crystal	system	theory	remark	result
otherwise bare GaAs(001)-c(4×4)α surface	reaction H2(g) + CH3* → H* + CH4(g) (exchange with a surface group; the molecule's H atom bonds to the surface group's C atom, and the rest of the molecule stays on the surface) at a surface Ga atom, H on a neighbouring As, middle dimer of its block, 1.28 nm² cell	r²SCAN+rVV10	not checked against measurements	adsorption energy before reaction (negative if bound) -0.06 eV; reaction energy (from the separated reactants to the separated products) 0.60 eV; reaction energy (from the separated reactants to the separated products, at the best site found) -0.30 eV; reaction energy (from the separated reactants to the adsorbed products, before desorption) 0.41 eV; desorption energy of the gaseous product 0.19 eV
amorphous SiO2 with 4.1 OH per nm²	reaction (O)2Zr(C5H5)(NMe2)* + H2O → (O)2Zr(C5H5)(OH)* + HNMe2 (co-reactant's ligand exchange; following O-H* + ZrCp(NMe2)3 → O-Zr(C5H5)(NMe2)2* + HNMe2 and then O-H* + O-Zr(C5H5)(NMe2)2* → (O)2Zr(C5H5)(NMe2)* + HNMe2; the grafted Zr is bonded to two O of the surface), 1.45 nm² cell	rev-vdW-DF2//r²SCAN+rVV10	not checked against measurements; one patch of a glass that a learned potential made; the reference surface relaxed to a lower form	adsorption energy before reaction (negative if bound) -0.67 eV; reaction energy (from the separated reactants to the separated products) -0.28 eV; reaction energy (from the separated reactants to the separated products, at the best site found) -0.28 eV; reaction energy (from the separated reactants to the adsorbed products, before desorption) -0.93 eV; desorption energy of the gaseous product 0.65 eV
hydroxylated hexagonal La2O3(0001) surface with 10.0 OH/nm²	reaction O-H* + La(iPrCp)3 → O-La(iPrCp)2* + iPrCpH (first ligand exchange), A = 1.20 nm² per surface cell	HSE06-D3(BJ)//r²SCAN+rVV10	not checked against measurements	adsorption energy before reaction (negative if bound) -2.74 eV; reaction energy (from the separated reactants to the separated products) -1.41 eV; reaction energy (from the separated reactants to the separated products, at the best site found) -1.81 eV; reaction energy (from the separated reactants to the adsorbed products, before desorption) -2.24 eV; desorption energy of the gaseous product 0.83 eV
HfF4(100)	ligand transfer F* + Zn(CH3)2 → CH3* + ZnF(CH3), which hands CH3 to a top Hf atom (originally bonded to 6 F), surface area of 1.52 nm² per cell	HSE06-D3(BJ)//r²SCAN+rVV10	not checked against measurements	adsorption energy before reaction (negative if bound) -0.78 eV; reaction energy (from the separated reactants to the separated products) 1.12 eV; reaction energy (from the separated reactants to the adsorbed products, before desorption) -0.75 eV; desorption energy of the gaseous product 1.87 eV
pristine rutile GeO2(110)	etch step *Ge + *OH + HCl(g) → *Ge-Cl + H2O(g) (HCl turning OH into H2O; once the site has reacted with 1 HCl), simulation cell of 1.07 nm²	RPBE//r²SCAN+rVV10	not checked against measurements; sensitive to the slab's thickness	adsorption energy before reaction (negative if bound) 0.08 eV; reaction energy (from the separated reactants to the separated products) 1.27 eV; reaction energy (from the separated reactants to the separated products, at the best site found) 0.63 eV; reaction energy (from the separated reactants to the adsorbed products, before desorption) 0.11 eV
Cl-covered Ge(110)	reaction BH3(g) + Cl* → BH2* + HCl(g) (exchange with a surface group; the two bonds swap partners) at a surface Ge atom, A = 1.36 nm² per surface cell	RPBE//r²SCAN+rVV10	not checked against measurements; includes the strain of a crowded layer	adsorption energy before reaction (negative if bound) 0.08 eV; reaction energy (from the separated reactants to the separated products) -0.39 eV
otherwise clean AlN(10-10)	reaction H2O(g) + Cl* → OH* + HCl(g) (exchange with a surface group; the molecule's H atom bonds to the surface group's Cl atom, and the rest of the molecule stays on the surface) at a surface Al atom, a neighbouring N bears H, 1.23 nm² cell	r²SCAN+rVV10	not checked against measurements	adsorption energy before reaction (negative if bound) -0.02 eV; reaction energy (from the separated reactants to the separated products) 0.66 eV; reaction energy (from the separated reactants to the adsorbed products, before desorption) -0.15 eV; desorption energy of the gaseous product 0.81 eV
(0001) surface of β-Si3N4 covered with NH2 (6.0 nm⁻²) and NH (6.0 nm⁻²)	reaction N-H* + Pt(MeCp)Me3 → N-Pt(MeCp)Me2* + CH4 (first ligand exchange), in-plane supercell area of 1.50 nm²	rev-vdW-DF2//r²SCAN+rVV10	not checked against measurements	adsorption energy before reaction (negative if bound) -0.56 eV; reaction energy (from the separated reactants to the separated products) 0.30 eV; reaction energy (from the separated reactants to the separated products, at the best site found) 0.06 eV; reaction energy (from the separated reactants to the adsorbed products, before desorption) 0.24 eV; desorption energy of the gaseous product 0.06 eV
hydroxylated monoclinic HfO2(001), with 7.6 bridging OH per nm²	reaction O-Zr(NMe2)3* + H2O → O-Zr(NMe2)2(OH)* + HNMe2 (co-reactant's ligand exchange; following O-H* + Zr(NMe2)4 → O-Zr(NMe2)3* + HNMe2; the grafted Zr is bonded to two O and one OH of the surface), 1.06 nm² cell	RPBE//r²SCAN+rVV10	not checked against measurements	adsorption energy before reaction (negative if bound) -0.10 eV; reaction energy (from the separated reactants to the separated products) -0.44 eV; reaction energy (from the separated reactants to the separated products, at the best site found) -1.74 eV; reaction energy (from the separated reactants to the adsorbed products, before desorption) -0.24 eV; desorption energy of the gaseous product -0.20 eV
pristine rutile TiO2(110)	ligand transfer O* + COF2 → O-COF* + F*, which hands F to a top Ti atom (originally bonded to 5 O), surface area of 1.15 nm² per cell	r²SCAN+rVV10	not checked against measurements; sensitive to the slab's thickness	adsorption energy before reaction (negative if bound) -1.27 eV; reaction energy (from the separated reactants to the product) -2.50 eV
Cl-terminated Si0.5Ge0.5(100)-(2×1) surface with one Cl per dimer atom	etch step Cl(g) → Cl (on its neighbour Si), with the surface's Ge-Si parted (the first reaction of Cl• near the Ge-Si dimer bond of (*Si)2(*SiCl)GeCl), near the site: one Si atom starts bonded to Cl at 2.04, Ge at 2.38, Ge at 2.39, Ge at 2.46 Å, 1.22 nm² cell	rev-vdW-DF2//r²SCAN+rVV10	not checked against measurements; one random arrangement of the alloy; without the halogen atom's spin-orbit coupling	adsorption energy before reaction (negative if bound) -0.36 eV
fluorinated β-Ga2O3(010), with 11.6 F per nm²	ligand transfer F* + SiH4 → H* + SiH3F, which hands H to a top Ga atom (originally bonded to 3 F and 2 O), 1.37 nm² cell	r²SCAN+rVV10	not checked against measurements; the surface is metastable, as it has a lower form	adsorption energy before reaction (negative if bound) -0.64 eV; reaction energy (from the separated reactants to the separated products) -0.19 eV; reaction energy (from the separated reactants to the adsorbed products, before desorption) -1.06 eV; desorption energy of the gaseous product 0.87 eV